When a Cl atom (bonded to Al, and to Si of the surface) of intact adsorbed AlMe2Cl on bare CoSi2(111), ending in a Si-Co-Si trilayer (coverage 0.91 per nm²) is calculated with RPBE ΔSCF on r2SCAN+rVV10 geometries (remark: its lab check passed, but had no case like this; at best metastable, as a reacted form is lower), the Cl 2p3/2 binding energy (referenced to the Fermi level, calibrated to one measured line) is 198.88 eV.
We ran HSE06-D3//r2SCAN+rVV10 on SiH3(NiPr2) on rutile-phase SnO2(110) bearing 4.7 singly coordinated OH and 4.7 bridging OH per nm² (coverage 0.78 × 10¹⁴ cm⁻², molecular state) (remark: not checked against measurements; depends on the slab's thickness; at best metastable, as a reacted form is lower in r2SCAN+rVV10) and found that its energy of adsorption, negative when adsorption is favorable is -0.66 eV.
We ran HISS on amorphous gallium zinc oxide (Ga:Zn = 2:1 in atomic ratio) with interstitial fluorine (fluoride site in the -1 state, F–cation distances 1.96 Å (Ga) and 1.99 Å (Zn), EF at the CB edge, ref. ½F2) (remark: a learned potential made the glass; not checked against measurements; one site in one model) and found that its ΔEf (charge -1) is -3.86 eV.
We ran HSE06 hybrid DFT on one N atom replacing one O atom in a-InGaZnO4 (host O site with Zn/Ga/In/In neighbours originally at 1.97/2.01/2.11/2.54 Å) (remark: a learned potential made the glass; not checked against measurements, and a related check on crystals missed; one site in one model) and found that its ε(-1/+1) − Ev is 1.63 eV.
We ran harmonic transition-state theory on r2SCAN+rVV10//rev-vdW-DF2 on the reaction Al(CH3CH(CH2)CH3)2* + TiCpCl3* → Al(CH3CH(CH2)CH3)2Cl* + TiCpCl2* on Al-terminated γ-TiAl(110) (remark: the same calculation in rev-vdW-DF2 missed its lab check on barriers; the energy of spin polarization is rev-vdW-DF2's; only an estimate, as no saddle converged; the slab's lower magnetic state isn't used) and found that its log10 of the forward reaction rate per site in s⁻¹ at unit coverages and 200 °C is 5.9, its log10 of the forward reaction rate per site in s⁻¹ at unit coverages and 300 °C is 6.8, its log10 of the forward reaction rate per site in s⁻¹ at unit coverages and 400 °C is 7.5 and its log10 of the reverse reaction rate per site in s⁻¹ at unit coverages and 300 °C is -1.3.
We ran transition-state theory on RPBE with PBEsol's prefactor on an isolated W adatom on Mo(110) whose top layer contains Co at a fraction of 1/4 (remark: not checked against measurements; the added element's arrangement is assumed; the prefactor is assumed, and may be tenfold off) and found that its exchange rate per path with a surface atom at 25 °C is 3.7e-07 s⁻¹, its exchange rate per path with a surface atom at 100 °C is 0.0023 s⁻¹, its exchange rate per path with a surface atom at 250 °C is 46 s⁻¹ and its exchange rate per path with a surface atom at 400 °C is 11000 s⁻¹.
We ran r2SCAN meta-GGA on an Y dopant on an Al site (Y_Al) in AlN (ground-state configuration in each charge state) (remark: not checked against measurements) and found that its relaxation volume ΔV_rel of the 0 charge state is 12.7 Å3, its strain derivative of the formation energy in charge state 0 under tensile biaxial strain in the (001) plane is -295 meV/% and its slope of defect formation energy vs. axial tensile strain, uniaxial stress in the [100] direction, q = 0 is -105 meV/%.
When gaseous AlH2(NEt2) (name: (diethylamido)dihydridoaluminium) is calculated with B2GP-PLYP-D3(BJ)//ωB97X-D3(BJ) (remark: not checked against measurements), the adiabatic ionisation energy is 7.90 eV.
When CH3C(CH2)CH3* dissociation to CH3C(CH2)CH2* + H* on the NiAl(110) surface exposing both Al and Ni is calculated with optB88-vdW//rev-vdW-DF2 (remark: not checked against measurements), the reaction energy for separately adsorbed reactants and products is 0.32 eV.
When Gd-doped polar orthorhombic HfO2 (Pca2₁) with Gd on 6.25% of cation sites and charge-compensating vacancies on 1.56% of O sites (σ = 0, Hf30Gd2O63 SQS (one configuration), homogeneous P reversal through Pbcm, O anions traversing the metal planes) is calculated with r2SCAN+rVV10 (remark: 4f levels left out), the volume per cation at the transition state is 32.86 Å3 and the calculated bandgap (at the transition state) is 3.80 eV.
We ran r2SCAN ΔSCF on r2SCAN+rVV10 geometries on a surface Ti atom (bonded to 5 O, and to S of the adsorbate; 1.6 Å below the adsorbate-free surface's top heavy atom) beside intact adsorbed EtSH on anatase TiO2(001) hydroxylated to 4.7 terminal OH groups/nm² (adsorbate coverage of 0.78 per nm²) (remark: its lab check passed, but had no case like this; the real surface's full reconstruction is left out; its calibration, in a metal, may not carry over; less sure for a transition metal in a compound) and found that its Ti 2p3/2 core-level binding energy (CLBE, from the surface's pre-adsorption vacuum level, aligned to one measured peak) is 463.29 eV.
We ran ωB97M-V//ωB97X-D3(BJ) on the gas-phase dissociation 2-C4F8 → CF3CFCCF3 + F (parent molecule: (E)-octafluoro-2-butene) (remark: not checked against measurements) and found that its BDE at 0 K is 5.12 eV.